Simulation summary

r2SCAN meta-GGA gives the (1 0 0) surface of orthorhombic BiF₃ (6.5 Å film) an ionization energy of 8.01 eV.
HSE06 hybrid DFT gives the (0 0 1) surface of CdAs₂ in P4₁2₁2 (5.1 Å film) an ionization energy of 4.96 eV.
r2SCAN meta-GGA predicts that I substituting for Se in a sheet of Ga2SeS (1 in 8) (remark: doubtful) has an ionization energy of 4.62 eV.
rev-vdW-DF2 gives the (0 0 1) surface of K₂TiBr₄I₂ in C2/m (6.2 Å film) an ionization energy of 6.11 eV.
TASK predicts that the (11-20) surface of Li2Ba2SbBi in P-6m2 (12.3 Å film) has an ionization energy of 3.14 eV.
optB88-vdW gives a sheet of SnI2O6F2 in P21 (1 layer) an ionization energy of 8.05 eV.
HSE06 hybrid DFT predicts that the (1 0 0) surface of LiAgMoO₄ in I4̄ (10.1 Å film) has an ionization energy of 8.06 eV.
TM predicts that the (110) surface of Ga2Si2O7 in C2/m (14.5 Å film) has an ionization energy of 7.90 eV.
GGA-PBEsol predicts that the (10-11) surface of ilmenite-type MgGeO3 in R-3 (12.3 Å film) has an ionization energy of 5.96 eV.
GGA-PBEsol predicts that the (11-20) surface of Ga5N2As2Sb in R3m (3.7 Å film) has an ionization energy of 5.35 eV.
DFT-LDA gives the (1 1 0) surface of RbK₂H₂F in I4/mmm (11.2 Å film) an ionization energy of 3.57 eV.
SCAN predicts that the (0 1 0) surface of GaAl₂P₃ in Cmc2₁ (10.0 Å film) has an ionization energy of 5.77 eV.
rVV10 gives a two-dimensional crystal of SnGeSSe₃ in Cm (1 layer) (remark: doubtful) an ionization energy of 5.87 eV.
r2SCAN meta-GGA gives the (1 0 0) surface of BaH₂TeO₂F₄ in Pmn2₁ (16.4 Å film) an ionization energy of 7.19 eV.
rev-vdW-DF2 predicts that the (1 1 0) surface of InAlS₂ in C2/m (15.2 Å film) has an ionization energy of 5.26 eV.
HSE06 hybrid DFT predicts that a (110)-oriented slab of CaSnO₃ (about 12 Å thick (on the ordered crystal's own axes), with Pb for the outermost Ca) has an ionization energy of 6.63 eV.
GGA-PBEsol gives the (0 0 1) surface of MgY₂F₈ in C2/m (8.6 Å film) an ionization energy of 8.02 eV.
r2SCAN meta-GGA predicts that the (0 1 0) surface of BaPdCl₄ in Pbcn (12.4 Å film) has an ionization energy of 5.85 eV.
r2SCAN+rVV10 gives a two-dimensional crystal of 4H-PbI₂ in P6₃mc (4 layers) an ionization energy of 6.49 eV.
HSEsol gives the (112̄0) surface of InCdTiCl₆ in P312 (9.9 Å film) an ionization energy of 6.54 eV.
r2SCAN+D4 gives the (112̄0) surface of In₄P₃As in R3m (8.4 Å film) an ionization energy of 5.38 eV.
HSEsol+SOC predicts that the (1 1 0) surface of Sr₂HgGe in Fm3̄m (10.9 Å film) has an ionization energy of 3.00 eV.
r2SCAN meta-GGA predicts that the (112̄0) surface of CsRb₄I₅ in R3̄m (10.4 Å film) has an ionization energy of 5.47 eV.
HISS+SOC gives a (110) film of Cs2RbScF6 (about 13 Å thick (on the ordered crystal's own axes), with Br for the outermost F) an ionization energy of 5.92 eV.